DFT results

1. zincite (OZn), Ge substitutional on Zn, direction-averaged, q = +2, n_def = 1e20 cm⁻³, carrier-phonon scattering not included: HSE06 (partly with r2SCAN force constants) + T-matrix and Boltzmann transport (remark: the same calculation in r2SCAN missed its lab check on dopants that give free carriers; the defect's scattering is probably a little low) lattice thermal conductivity at 300 K (with only the defect's force-constant change) 41.9 W/(m K)
2. amorphous InGaZnO4 quenched at 270 K/ps, In atom (bonded to 5 O at 2.09 to 2.23 Å), defect-free, melt-quenched sample 3: LAK on r2SCAN geometries (remark: such values missed their lab check, which had only other elements; a learned potential made the glass) quadrupole coupling C_Q of ¹¹⁵In 233 MHz
3. Sc,Nb co-doped antipolar orthorhombic Pbca HfO2 with 6.25% Sc and 6.25% Nb on the cation sites, zero stress, one Hf28Sc2Nb2O64 special quasirandom structure (SQS): r2SCAN+rVV10 (remark: not checked against measurements) shortest edge of the pseudocubic cell 4.979 Å, middle edge of the pseudocubic cell 5.039 Å, longest edge of the pseudocubic cell 5.209 Å
4. monoclinic HfO2 (space group #14), N substitutional on O, O site, CN = 3 (Hf), d_avg = 2.08 Å, M = 1 μB (q = +6), 0 μB (q = +5), metastable at q = +5: HSE06 (remark: it has rearranged away from the named sites; an unsure charge correction; other motions may carry the capture; from an extrapolated curve; such barriers missed their lab check, and real ones can be far lower) Marcus capture barrier (electron capture at charge +6) 1.78 eV
5. monoclinic HfO2 (P21/c) missing 3.12% of its O atoms, with the resulting vacancies uncompensated, Hf32O62 cell at its equilibrium lattice parameters: r2SCAN (remark: not checked against measurements) energy relative to the polar Pca21 phase -52.7 meV per formula unit
6. decomposition of adsorbed Zn(C2H5)Cl to adsorbed ZnCl and adsorbed C2H5 on the Rh(111) surface: RPBE//rev-vdW-DF2 (remark: only an estimate, as no saddle converged; a reactant or product has no intact minimum) energy of the transition state relative to the gas-phase reactant -0.09 eV
7. nitrogen substituting for oxygen in amorphous indium gallium zinc oxide (In:Ga:Zn = 1:4:1), on a fourfold-coordinated O site with Ga (1.85, 1.90, 2.13 Å) and Zn (2.20 Å) neighbors in the pristine host: HISS (remark: a learned potential made the glass; not checked against measurements, and a related check on crystals missed; one site in one model; includes a lasting rearrangement of the glass) transition level below conduction band (+1/-1) 1.33 eV, transition level above valence band (+1/-1) 2.48 eV
8. W at the Mo(110)/Ru(0001) coincidence interface, energetically most stable site, one solute per 1.05 nm², matched 15:16 in surface cells, 24.7° rotated, Ru at 3% and 0.9% strain: r2SCAN (remark: an idealized interface, with no sites tried inside the Ru) shortest W-Mo distance from the solute 2.73 Å, Bader charge of the W solute -0.16 e, Voronoi volume of the W solute 15.6 Å³
9. Cl_i defect in amorphous In-Zn oxide, cation ratio In:Zn = 1:2, at a site where it rests at charge -1 as a chloride ion, with Cl bonded to Zn at 2.25 Å, Zn at 2.53 Å, In at 2.59 Å, Fermi level at the conduction band minimum, against ½Cl2: r2SCAN (remark: a learned potential made the glass; not checked against measurements; one site in one model) formation energy (charge -1) -0.37 eV
10. bare TiN(100), reaction [C6H6N]* + Mo(PhEt)2 → [C6H6N]Mo(PhEt)* + PhEt (Mo(PhEt)2 = bis(ethylbenzene)molybdenum) at a full inhibitor layer of aniline (bound by aniline → C6H6N* + ½ H2; 4.5 per nm²), less one molecule per cell,, 1.78 nm² cell, gas at 10 Pa: transition-state theory on r2SCAN+rVV10 (remark: not checked against measurements; a structure isn't fully relaxed; no saddle was found; the products lie above the transition state; with estimated vibrations) log10 of the net rate per site in s⁻¹, ignoring competing reactions (150 °C) -12.8, log10 of the net rate per site in s⁻¹, ignoring competing reactions (250 °C) -10.1, log10 of the net rate per site in s⁻¹, ignoring competing reactions (350 °C) -8.3
11. In-P bond breaking by H2O in the water-solvated In(OH)2(H2O)-PH2 cluster model of InP, 1 further explicit water, in pure water, hydrolysis: ωB97M-V/SMD//B3LYP-D4 (remark: this method missed its lab check; in ωB97M-V/SMD it lies below a neighboring minimum, so is no barrier from that side; includes the metal's uptake of water; the metal may hold too few waters) Gibbs energy of the second transition state relative to the separated reactants (In-P breaks, 25 °C) 47.3 kJ/mol
12. amorphous indium gallium oxide with an atomic In:Ga ratio of 3:1, H atom (neighbours Ga at 1.62 Å (which has 3 O), In at 2.01 Å (5 O); nearest O at 2.75 and 2.76 Å) at an O vacancy holding one H (charge +1; as H on metal; the missing O was bonded to 1 In and 2 Ga; nearest metals Ga at 1.7 Å, In at 2.2 Å, Ga at 2.4 Å, Ga at 2.7 Å and Ga at 3.5 Å): r2SCAN (remark: such values missed their lab check, which had only other elements; a learned potential made the glass) quadrupole coupling C_Q of ²H 0.067 MHz, field-gradient asymmetry η 0.35
13. gas-phase ion-pair formation e⁻ + Sn(OtBu)4 → Sn(OtBu)3⁻ + OtBu⁺ (rearranged) + e⁻: PBE0-D3(BJ)//ωB97X-D3(BJ) (remark: not checked against measurements) thermochemical threshold energy at 0 K 6.21 eV
14. C-doped Σ9 (221)[1-10] symmetric tilt grain boundary in bcc Mo, Γ = 1/0.89 atoms/nm²: RPBE (remark: the same calculation in r2SCAN missed its lab check) segregation energy from an interstitial site in bulk Mo (negative if bound) (most stable site) -2.04 eV
15. the reaction CH3OH* → CH3O* + H* on Pt(111): rev-vdW-DF2 O-H distance in the transition state (breaking bond) 1.64 Å, magnitude of the transition state's imaginary frequency (rigid slab) 409 cm-1, net Bader charge on the adsorbate in the transition state -0.13 e, zero-point correction to the forward barrier -0.18 eV
16. amorphous SiO2 with an OH coverage of 4.1 nm⁻², etch step (*O)3Si(OH) + HF(g) → (*O)3SiF + H2O(g) (HF replacing OH), reactant-state bonds at one Si centre: r(Si–O) = 1.60/1.63/1.64/1.64 Å, cell area = 1.45 nm²: rev-vdW-DF2//r2SCAN+rVV10 (remark: not checked against measurements; one patch of a glass that a learned potential made; one site of one small amorphous model; the surface is metastable, as it has a lower form) adsorption energy before reaction (negative if bound) -0.52 eV, reaction energy (from the separated reactants to the separated products) -0.23 eV, reaction energy (from the separated reactants to the separated products, at the best site found) -0.27 eV, reaction energy (from the separated reactants to the adsorbed products, before desorption) -0.44 eV, desorption energy of the gaseous product 0.20 eV
17. bare Si0.75Ge0.25(001)-2×1 surface, epitaxially strained to silicon (−1.0%), reaction PH3(g) → PH2* + H* (dissociative adsorption; PH2 goes to the Si atom and H to the Ge atom) at the two atoms of one dimer (bare Si and bare Ge), 2.36 nm² surface cell: transition-state theory on RPBE//r2SCAN+rVV10 (remark: r2SCAN+rVV10 missed its lab check on barriers; one random arrangement of the alloy) log10 of the rate of crossing the barrier in s⁻¹ (from the gas at 1 Torr, per free site, 400 °C) 0.4, log10 of the rate of crossing the barrier in s⁻¹ (from the gas at 1 Torr, per free site, 600 °C) 0.9, log10 of the rate of crossing the barrier in s⁻¹ (from the gas at 1 Torr, per free site, 800 °C) 1.2, log10 of the rate of crossing the barrier in s⁻¹ (from the gas at 1 Torr, per free site, 1000 °C) 1.5, log10 of the rate constant of crossing the barrier in s⁻¹ (from the adsorbed state, 400 °C) 6.6, log10 of the rate constant of crossing the barrier in s⁻¹ (from the adsorbed state, 600 °C) 8.0
18. gas-phase ion-pair production with cation rearrangement (e⁻ + GeCl3(OCH2CF3) → GeCl2(OCH2CF3)⁺ + Cl⁻ + e⁻): ωB97M-V//ωB97X-D3(BJ) (remark: not checked against measurements) thermochemical threshold energy at 0 K 8.16 eV
19. initially bare Si0.5Ge0.5(100), with buckled dimers (p(2×2)), after adsorbing 8.2 Br per nm², 1.23 nm² surface cell: HSE06//r2SCAN+rVV10 (remark: a rebuilt layer, which a real surface needn't reach; one random arrangement of the alloy; r2SCAN+rVV10 missed its lab check on level shifts) shift of the vacuum level from the unmodified surface (against the potential deep in the slab) 0.85 eV
20. two-atom system of uncharged K and Zn in free space, lowest potential curve found, separated-atom asymptote set to zero: scalar-relativistic Hartree-Fock (remark: not checked against measurements) interaction energy (3 Å apart) 0.473 eV, interaction energy (3.25 Å apart) 0.267 eV
21. Ni5Al3 (space group Cmmm), Al vacancy, the 2b Al site, with the a axis shorter than b: RPBE + dilute-defect thermodynamics (remark: not checked against measurements) effective formation energy at low temperature (stoichiometric crystal) 1.37 eV
22. bare W(110), reaction AlCl3 → AlCl2* + Cl* at a full inhibitor layer of butanethiol (bound by BuSH → C4H9* + S* + ½ H2; 2.7 per nm²), less one molecule per cell,, 1.48 nm² cell, gas at 10 Pa: transition-state theory on rev-vdW-DF2//r2SCAN+rVV10 (remark: not checked against measurements; an upper limit; other bonds change too; with estimated vibrations) log10 of the net rate per site in s⁻¹, ignoring competing reactions (150 °C) 4.3, log10 of the net rate per site in s⁻¹, ignoring competing reactions (250 °C) 4.3, log10 of the net rate per site in s⁻¹, ignoring competing reactions (350 °C) 4.3
23. CoSi (space group #198), Si vacancy: RPBE + dilute-defect thermodynamics with r2SCAN vibrations (remark: the same calculation in r2SCAN missed its lab check on diffusion in compounds; the vibrations' electronic state is unsure) log10 of the equilibrium concentration per lattice site at 400 °C (stoichiometric crystal) -11.1, log10 of the equilibrium concentration per lattice site at 400 °C (0.2 at.% excess Co) -8.4, log10 of the equilibrium concentration per lattice site at 400 °C (0.2 at.% excess Si) -16.7
24. EtOH adsorbed on β-Si3N4(0001) with 6.0 OH and 6.0 NH per nm², intact molecule, surface coverage 0.67 nm^-2: RPBE-D3//r2SCAN+rVV10 (remark: not checked against measurements; the surface is metastable, as it has a lower form) adsorption energy (negative if bound) -0.66 eV